Task: estimate the ωB97M-V//PBE0-D3(BJ) result for the gas-phase reaction Ru(EtCp)Et(CO)2 + SiH4 → Ru(EtCp)H(CO)2 + SiH3Et (remark: not checked against measurements; oxidative addition wasn't searched).
Answer: Δ‡H (one step, 298 K, from separated reactants) 298.1 kJ mol⁻¹, single-step activation free energy from separated reactants at 298 K and 1 bar 344 kJ mol⁻¹, single-step activation free energy from separated reactants at 500 K and 1 bar 375 kJ mol⁻¹ and single-step activation free energy from separated reactants at 700 K and 1 bar 405 kJ mol⁻¹

Task: estimate the DFT-HSE06 result for a Si dangling bond (backed by three O) with added S near the interface of SiO2 on Si(001) (3.1 angstroms inside the SiO₂ (amorphous) from interface 1) (remark: one site in one model; this method missed its lab check).
Answer: 33S isotropic hyperfine interaction at the main spin-bearing atom, charge state 0 10.7 MHz

Task: estimate the DFT-r2SCAN result for B_O in tetragonal ZrO₂.
Answer: nearest-neighbour B–O distance, charge state +5 1.47 angstrom and B displacement from the ideal lattice site, charge state +5 2.18 angstrom

Q: What does LC-ωPBE-D3(BJ)/SMD//B3LYP-D4 give for hydrolysis of the Zr–N bond by liquid water in the Zr(OH)₃-NH₂ cluster model of an oxidized zirconium nitride surface (neat H₂O, hydrolytic route, 3 added explicit H₂O) (remark: this method missed its lab check; the metal has fewer neighbors than in many solids, so may react far more easily than its film; the metal may hold too few waters; ωB97M-V's barriers on metals are below measured ones)?
A: The effective activation Gibbs energy at 25 °C (maximum rise above the lowest preceding minimum, reactants included) is 48.6 kJ mol⁻¹ and the log10 of the per-bond transition state theory rate in s⁻¹ at 25 °C in pure H2O is 4.3.

Q: What does PBEsol ΔSCF on r2SCAN+rVV10 geometries give for a C atom (in C2H3O; bonded to 3 H and C) of reacted acetic acid (split into C2H3O (on Ta) and OH (on Ta)) on distorted form of the adsorbate-free c-TaN(100) surface (θ = 0.65 nm⁻²) (remark: its lab check passed, but had no case like this; the thin slab distorts; the surface is metastable, as it has a lower form; the slab is probably too thin, so it may be 0.4 eV off; other products may be lower)?
A: The C 1s binding energy (referenced to the Fermi level, calibrated to one measured line) is 284.94 eV.

Q: What does LAK on r2SCAN geometries give for an O atom (bonded to 4 In; 3.51 Å from the defect) at an O vacancy (charge +2; the missing O was bonded to 4 In; nearest metals In at 2.1 Å, In at 2.2 Å, In at 2.4 Å, In at 2.8 Å and In at 3.6 Å) in non-crystalline In-Zn oxide of metal composition In:Zn = 5:1 (remark: such values missed their lab check; a learned potential made the glass)?
A: The NQCC C_Q for ¹⁷O is 2.29 MHz.

Task: estimate the ωB97M-V without VV10//ωB97X-D3(BJ) result for gaseous AlMe2(AsH3) (name: (arsine)dimethylaluminium).
Answer: permanent dipole moment 2.74 D

Q: What does r2SCAN with semicore states give for a Zn atom (bonded to 4 O at 1.93 to 2.13 Å) in a-InGaZnO (In:Ga:Zn = 5:1:6) (undefected host, quenched structure no. 4) (remark: such values missed their lab check; a learned potential made the glass)?
A: The C_Q(⁶⁷Zn) is 28.7 MHz.